{"formula": "gaseous SnBr2⁺", "case": "doublet, cation of: tin dibromide", "xc": "ωB97X-D3(BJ)", "Hirshfeld partial charge on tin [e]": 0.80, "Hirshfeld net atomic charge on each bromine [e]": 0.10, "Hirshfeld spin population on the Sn atom": 0.47, "Hirshfeld spin on each Br": 0.26}
{"formula": "oxygen-vacancy–fluorine complex near the interface of an amorphous Al2O3 film on amorphous InGaZnO4", "case": "6.6 Å deep in a-InGaZnO4, measured from interface 2", "xc": "HISS", "remark": "one site in one model; a lower structure may be missing; not checked against measurements", "binding energy with respect to atomic F (positive = exothermic binding) at EF = EV of amorphous InGaZnO4 [eV]": 1.98, "detachment energy of fluorine as a free atom when the Fermi level lies at midgap of amorphous InGaZnO4 [eV]": 3.76}